DFT results

With r2SCAN+rVV10, we obtain for HfPd₂Te₃ (P2₁/m, No. 11) a partial DOS of Pd 4d states at EF per eV and Pd atom of 0.58, a partial DOS of Hf 5d states at EF per eV and Hf atom of 0.48, a partial DOS of Te 5s states at EF per eV and Te atom of 0.012 and a partial DOS of Te 5p states at EF per eV and Te atom of 0.65. Calculations on YCoNiSi2 (I-4m2) with r2SCAN meta-GGA yield a partial DOS of Y 4d states at EF per eV and Y atom of 0.46, a partial DOS of Co 3d states at EF per eV and Co atom of 0.51, a partial DOS of Ni 3d states at EF per eV and Ni atom of 0.30 and a partial DOS of Si 3p states at EF per eV and Si atom of 0.20.